amorphous Ga-Zn oxide (Ga:Zn = 1:1), Zn atom (bonded to 3 O and 1 H; to 3 O without the defect; 1.70 Å from the defect) at an O vacancy holding one H (charge -1; as H on metal; the missing O was bonded to 1 Ga and 3 Zn; nearest metals Zn at 1.7 Å, Zn at 1.9 Å, Ga at 2.2 Å, Zn at 2.6 Å and Ga at 3.2 Å) by LAK on r²SCAN geometries (remark: such values missed their lab check; a learned potential made the glass; metals trap two of the electrons) → quadrupole coupling C_Q of ⁶⁷Zn 25.3 MHz
amorphous Ga-Zn oxide (Ga:Zn = 1:2), Zn atom (bonded to 4 O; 3.51 Å from the defect) at an O vacancy with one H 2.1 Å away (charge +1; as H on metal; the missing O was bonded to 3 Ga; the metals nearest to the vacant site are Ga at 1.9 Å, Ga at 2.2 Å, Ga at 2.4 Å, Zn at 2.6 Å and Zn at 2.7 Å) by LAK on r²SCAN geometries (remark: such values missed their lab check; a learned potential made the glass) → quadrupole coupling C_Q of ⁶⁷Zn 29.6 MHz
amorphous indium-zinc oxide (1:3 In:Zn), Zn atom (bonded to 4 O; 2.63 Å from the defect) at two interstitial H from a split H2 (charge 0; as one H on metal and a hydroxyl; the metals nearest to either H are Zn at 1.6 Å, Zn at 2.3 Å, Zn at 2.4 Å, Zn at 2.4 Å and Zn at 2.6 Å) by r²SCAN (remark: such values missed their lab check; a learned potential made the glass) → quadrupole coupling C_Q of ⁶⁷Zn -14.2 MHz, field-gradient asymmetry η 0.41
amorphous Ga-Zn oxide (Ga:Zn = 1:5), Zn atom (bonded to 4 O; 2.43 Å from the defect) at an O vacancy (charge 0; the missing O was bonded to 4 Zn; nearest metals Zn at 1.5 Å, Zn at 1.5 Å, Zn at 1.9 Å, Zn at 2.4 Å and Zn at 3.4 Å) by r²SCAN (remark: such values missed their lab check; a learned potential made the glass) → quadrupole coupling C_Q of ⁶⁷Zn 33.2 MHz, field-gradient asymmetry η 0.11
amorphous indium-zinc oxide (1:5 In:Zn), Zn atom (bonded to 4 O at 1.95 to 2.03 Å) (the lower in coupling of 2 such), pristine, quenched model 4 by r²SCAN with semicore states (remark: such values missed their lab check; a learned potential made the glass) → quadrupole coupling C_Q of ⁶⁷Zn -10.6 MHz